Simulation summary

We ran r²SCAN on ruthenium interstitial in amorphous HfAl2O5 (charge: +2, configurational average over supercells) (remark: not checked against measurements; a learned potential made the glass; an electronic state is unsure) and found that its effective migration barrier over 10 Å, measured from the lowest site is 3.46 eV.
When beryllium interstitial in amorphous InGaZnO4 (charge: +2, configurational average over supercells) is calculated with PBEsol on r²SCAN geometries (remark: not checked against measurements; a learned potential made the glass; a lower path may be missing), the effective migration barrier over 10 Å, measured from the lowest site is 2.33 eV.
When an extra Mo atom in phosphosilicate glass with one P to eight Si (charge +1, mean over cells) is calculated with HSE06 on r²SCAN geometries (remark: not checked against measurements; the glass is a bond-switching model; an electronic state is unsure; a lower path may be missing), the effective migration barrier over 10 Å, measured from the lowest site is 2.07 eV.
We ran DD-PBE0 on r²SCAN geometries on a single Co impurity atom in fluorosilicate glass (FSG) (SiOF) with 7% F (charge: +1, configurational average over supercells) (remark: not checked against measurements; the glass is a bond-switching model) and found that its effective migration barrier over 10 Å, measured from the lowest site is 0.56 eV.
When nickel interstitial in amorphous CaMgSi2O6 (charge: +1, configurational average over supercells) is calculated with r²SCAN+rVV10 on r²SCAN geometries (remark: not checked against measurements; a learned potential made the glass), the effective migration barrier over 10 Å, measured from the lowest site is 1.34 eV.
When an extra Sc atom in amorphous SiO2 (charge +1, mean over cells) is calculated with HSE06 on r²SCAN geometries (remark: the same calculation in r2SCAN missed its lab check; a learned potential made the glass; an electronic state is unsure; a lower path may be missing), the effective migration barrier over 10 Å, measured from the lowest site is 3.08 eV.
We ran PBEsol on r²SCAN geometries on zinc interstitial in amorphous Si4O5N2 (charge: 0, configurational average over supercells) (remark: not checked against measurements; a learned potential made the glass) and found that its effective migration barrier over 10 Å, measured from the lowest site is 1.82 eV.
We ran r²SCAN+rVV10 on r²SCAN geometries on lithium interstitial in amorphous ZnSnO3 (charge: +1, configurational average over supercells) (remark: not checked against measurements; a learned potential made the glass) and found that its effective migration barrier over 10 Å, measured from the lowest site is 1.55 eV.
We ran PBEsol on r²SCAN geometries on indium interstitial in amorphous SiO2 (charge: +1, configurational average over supercells) (remark: the same calculation in r2SCAN missed its lab check; a learned potential made the glass) and found that its effective migration barrier over 10 Å, measured from the lowest site is 0.76 eV.
When potassium interstitial in amorphous TiO2 (charge: +1, configurational average over supercells) is calculated with DD-PBE0 on r²SCAN geometries (remark: not checked against measurements; a learned potential made the glass; a lower path may be missing), the effective migration barrier over 10 Å, measured from the lowest site is 3.33 eV.
We ran PBEsol on r²SCAN geometries on an added Ni atom in a-SiN:H (H content 20 at.%) (charge: 0, configurational average over supercells) (remark: not checked against measurements; the glass is a bond-switching model) and found that its effective migration barrier over 10 Å, measured from the lowest site is 2.12 eV.
We ran r²SCAN+rVV10 on r²SCAN geometries on an extra K atom in porous organosilicate glass (SiCOH) with two methyl groups to three Si (charge +1, mean over cells) (remark: not checked against measurements; the glass is a bond-switching model) and found that its effective migration barrier over 10 Å, measured from the lowest site is 0.60 eV.